## paraelectric hexagonal YMnO3, +2% biaxial strain parallel to (10-10)
DFT-PBE results
remark: doubtful: the cells may differ in a second way, such as a distortion that only some of them made, so their differences needn't come from the stated change
E(ε) − E(0): 1.613 meV/atom
mean in-plane stress (negative in compression): 3.697 GPa

## thortveitite-type In2Si2O7, -2% biaxial strain parallel to (001)
PET-MAD-S 1.6 (machine-learned potential) results
E(ε) − E(0): 6.621 meV/atom
mean in-plane stress (negative in compression): -4.520 GPa

## SnPtS4 (P3m1), -0.8% uniaxial strain parallel to [11-20]
PBE+D3(BJ) results
E(ε) − E(0): 0.591 meV/atom
axial stress under uniaxial loading (tensile positive): -1.121 GPa

## CdZnIn4O8 (F-43m), +1% biaxial strain in the (110) plane
DFT-PBEsol results
E(ε) − E(0): 1.498 meV/atom
mean in-plane stress (negative in compression): 2.233 GPa